Computed values

At the BEEF-vdW level, orthorhombic Ge2Pt2Y (Cmme, orthorhombic) shows an electronic DOS in a window of about ±0.4 eV centered on the Fermi energy of 0.509 states/eV per atom.
At the BEEF-vdW level, modified-fluorite O2Ru shows an electronic DOS in a window of about ±0.4 eV centered on the Fermi energy of 0.559 states/eV per atom.
According to MVS, HfMoN (P4/nmm) has an electronic DOS in a window of about ±0.4 eV centered on the Fermi energy of 0.390 states/eV per atom.
At the TM level, a Si dopant on an Al site (Si_{Al}) (next to 4 Al, 2 Nb and 6 Ti) in orthorhombic Al6NbTi5 (Immm, orthorhombic) (1/18 substitution) shows an electronic DOS in a window of about ±0.4 eV centered on the Fermi energy of 0.739 states/eV per atom.
According to DFT (LDA), Nb2Sn2Te5SSe2 (Cm) has an electronic DOS in a window of about ±0.4 eV centered on the Fermi energy of 0.428 states/eV per atom.
According to MS-B86bl, Zr2CoGe (Pmc21) has an electronic DOS in a window of about ±0.4 eV centered on the Fermi energy of 0.827 states/eV per atom.
At the DFT-r2SCAN level, a Cd dopant on an In site (Cd_{In}) in hexagonal CuIn (P6_3/mmc, hexagonal) (1/12 substitution) (remark: doubtful) shows an electronic DOS in a window of about ±0.4 eV centered on the Fermi energy of 0.357 states/eV per atom.
According to SOGGA, a Re dopant on a Mo site (Re_{Mo}) in tetragonal MoRuTaV (P4mm, tetragonal) (1/8 substitution) has an electronic DOS in a window of about ±0.4 eV centered on the Fermi energy of 0.633 states/eV per atom.
According to r²SCAN+SOC, IrPt11Ag4 (P4/mmm) (middle pair) has an electronic DOS in a window of about ±0.4 eV centered on the Fermi energy of 0.860 states/eV per atom.
At the r²SCAN+SOC level, tetragonal Al2Au2Sr (P4/nmm, tetragonal) shows an electronic DOS in a window of about ±0.4 eV centered on the Fermi energy of 0.443 states/eV per atom.
At the DFT-PBEsol level, Ba substituting for Th in ThRh4B4 (P42/nmc) (1 in 4) shows an electronic DOS in a window of about ±0.4 eV centered on the Fermi energy of 0.442 states/eV per atom.
At the DFT-PBEsol level, As substituting for Ge in CrCoGe (P63/mmc) (1 in 12) shows an electronic DOS in a window of about ±0.4 eV centered on the Fermi energy of 1.034 states/eV per atom, a DOS spin polarization near EF of 24.65 %, a total spin magnetic moment of the cell of 26.67 Bohr magnetons and a max. atomic spin moment ms of 1.706 Bohr magnetons.
At the DFT-HSE06 level, a Lu dopant on a Sc site (Lu_{Sc}) in cubic AgScZn2 (Fm-3m, cubic) (1/8 substitution) shows an electronic DOS in a window of about ±0.4 eV centered on the Fermi energy of 0.300 states/eV per atom.
According to DFT-r2SCAN, a neutral vacancy on the Si sublattice (V_{Si}) in tetragonal C3Si2Ta (I-4m2, tetragonal) (calculated in a cell of 30 atoms) has an electronic DOS in a window of about ±0.4 eV centered on the Fermi energy of 0.173 states/eV per atom.
At the HISS level, triclinic N3Zr4 (P-1, triclinic) shows an electronic DOS in a window of about ±0.4 eV centered on the Fermi energy of 0.309 states/eV per atom.
At the rev-vdW-DF2 level, Sc2Hf3Zr3N8 (Fmmm) shows an electronic DOS in a window of about ±0.4 eV centered on the Fermi energy of 0.296 states/eV per atom.
According to rev-vdW-DF2, a neutral Ir-on-Ge antisite (Ir_{Ge}) (5-fold site) in tetragonal Ge7Ir5 (I4mm, tetragonal) (calculated in a cell of 36 atoms) has an electronic DOS in a window of about ±0.4 eV centered on the Fermi energy of 0.455 states/eV per atom.
According to DFT-PBEsol, orthorhombic Al8Ir2V (Immm, orthorhombic) has an electronic DOS in a window of about ±0.4 eV centered on the Fermi energy of 0.228 states/eV per atom, an isotropic shear modulus μ (Hill approximation) of 96.53 GPa, a Hill Young's modulus EH of 237.8 GPa, a νH of 0.232, a polycrystalline P-wave velocity of 6.472 km s⁻¹ and an aggregate shear-wave velocity VS of 3.824 km s⁻¹.
According to vdW-DF2, tetragonal BiPd6Zr (P4/mmm, tetragonal) has an electronic DOS in a window of about ±0.4 eV centered on the Fermi energy of 0.446 states/eV per atom.
At the optB88-vdW level, a Pb dopant on an Al site (Pb_{Al}) in cubic Al2CV3 (P4_132, cubic) (1/8 substitution) shows an electronic DOS in a window of about ±0.4 eV centered on the Fermi energy of 0.585 states/eV per atom.
According to BLYP, trigonal Ag5O6Pb2 (P-31m, trigonal) has an electronic DOS in a window of about ±0.4 eV centered on the Fermi energy of 0.113 states/eV per atom.
At the r²SCAN+SOC level, NbMo3 (P4/mmm) shows an electronic DOS in a window of about ±0.4 eV centered on the Fermi energy of 0.503 states/eV per atom.
According to DFT-r2SCAN, cubic BaPdSn (P2_13, cubic) has an electronic DOS in a window of about ±0.4 eV centered on the Fermi energy of 0.346 states/eV per atom.
At the MN15-L level, a neutral vacancy on the In sublattice (V_{In}) in tetragonal AlInMg (I4mm, tetragonal) (calculated in a cell of 27 atoms) shows an electronic DOS in a window of about ±0.4 eV centered on the Fermi energy of 0.445 states/eV per atom.
At the DFT-HSE06 level, tetragonal Cu4FeS4 (I-42m, tetragonal) shows an electronic DOS in a window of about ±0.4 eV centered on the Fermi energy of 0.269 states/eV per atom, a DOS spin polarization near EF of 70.91 % and a max. atomic spin moment ms of 3.578 Bohr magnetons.
At the r²SCAN+SOC level, rhombohedral Pd3Se2Tl2 (R-3m, rhombohedral) shows an electronic DOS in a window of about ±0.4 eV centered on the Fermi energy of 0.511 states/eV per atom.
At the DFT (LDA) level, an O dopant on a C site (O_{C}) in hexagonal CSi5 (P-6m2, hexagonal) (16.7% O doping) shows an electronic DOS in a window of about ±0.4 eV centered on the Fermi energy of 0.160 states/eV per atom.
According to DFT-r2SCAN, a Pt dopant on a Co site (Pt_{Co}) in trigonal CoSi2Zr6 (P31m, trigonal) (1/6 substitution) has an electronic DOS in a window of about ±0.4 eV centered on the Fermi energy of 0.990 states/eV per atom.
At the HSE06+D3(BJ) level, Nb substituting for Ta in Hf2TaS4Te2 (P3m1) (1 in 4) shows an electronic DOS in a window of about ±0.4 eV centered on the Fermi energy of 0.310 states/eV per atom.
At the LAK level, a neutral Ca vacancy in Ca2Pd3Zn (R-3m) (24-atom cell) shows an electronic DOS in a window of about ±0.4 eV centered on the Fermi energy of 0.325 states/eV per atom.
According to rVV10, a Pb dopant on an Al site (Pb_{Al}) in monoclinic AlBiS2 (C2/m, monoclinic) (1/8 substitution) (remark: doubtful) has an electronic DOS in a window of about ±0.4 eV centered on the Fermi energy of 0.169 states/eV per atom.
According to r²SCAN+SOC, trigonal CGa6Hf10 (P-31m, trigonal) has an electronic DOS in a window of about ±0.4 eV centered on the Fermi energy of 0.613 states/eV per atom.